* trigonal Ba$_{3}$Sb$_{2}$Te$_{4}$F$_{4}$ [P3m1, trigonal]: r2SCAN+rVV10 ΔH$_{f}$ -2.3 eV atom⁻¹
* tetragonal BaAu$_{2}$O$_{2}$ [I4$_{1}$/amd, tetragonal]: r2SCAN atomic volume 19 Å^3/atom
* tetragonal Tl$_{4}$SiS$_{4}$ [I$\bar{4}$, tetragonal]: r2SCAN+rVV10 calculated minimum direct band gap 1.86 eV
* KBe2Br3Cl2 [C2]: r2SCAN high-frequency relative permittivity 2.87
* SrIBr [Pbcm]: r2SCAN+rVV10 (remark: without LO-TO splitting) highest Γ-point phonon frequency 159 cm^-1
* cubic K$_{3}$TaSe$_{4}$ [I$\bar{4}$3m, cubic]: an independent-particle absorption spectrum (r2SCAN, shifted to HSE06's gap) birefringence (λ = 589 nm) 0.000, refractive index at a wavelength of 589 nm 2.28, calculated absorption onset relative to the band gap 0.00 eV
* rhombohedral K$_{4}$In$_{14}$Bi$_{9}$ [R3m, rhombohedral]: r2SCAN+rVV10 calculated energy band gap 0.0 eV
* LiAuO₂H₂ [Ibam, No. 72]: r2SCAN+D4 ρ 5.98 g cm⁻³, energy relative to competing phases 83 meV/atom
* tetragonal La$_{2}$H$_{5}$ [P4/mmm, tetragonal]: r2SCAN electrical resistivity due to phonon scattering at 300 K in the direction of highest conductivity, calculated with r²SCAN 54.84 μΩ cm, resistivity anisotropy ρ$_{max}$/ρ$_{min}$ (r2SCAN) 2.43, Ziman resistivity ρ$_{e}$-ph at T = 77 K (r²SCAN) 12.13 μΩ cm, phonon-limited (1/ρ)(dρ/dT) at T = 300 K 0.399 % per K, Drude mean free time of electrons at 300 K from the r2SCAN functional 11.6 fs, ħω_p (r²SCAN) 2.48 eV
* cubic Lu$_{3}$ScPd$_{4}$ [Im$\bar{3}$m, cubic], wavelength: 633, thickness: 10: PBEsol C* value in CIELAB colour space 21, α$_{sol}$ (flat surface) 37 %, T$_{vis}$ (daylight, 10 nm thick film) 53 %, hyperbolic bandwidth 0.00 eV, difference in %R between polarizations (λ = 633 nm) 0 points, average C$_{abs}$/V of a small sphere in water (λ = 400–700 nm) 32.0 μm² per μm³
* tetragonal Mg$_{4}$GeS$_{5}$ [I4, tetragonal]: r2SCAN ρ 3.01 g cm⁻³, energy relative to competing phases 69 meV/atom, E$_{coh}$ per atom 3.90 eV atom⁻¹
* alpha-quartz-type GaAsO$_{4}$: r2SCAN+rVV10 ρ 4.34 g cm⁻³, E$_{coh}$ per atom 4.60 eV atom⁻¹ [expt.: density 4.2 g/cm³ (hexagonal, calculated from X-ray cell)]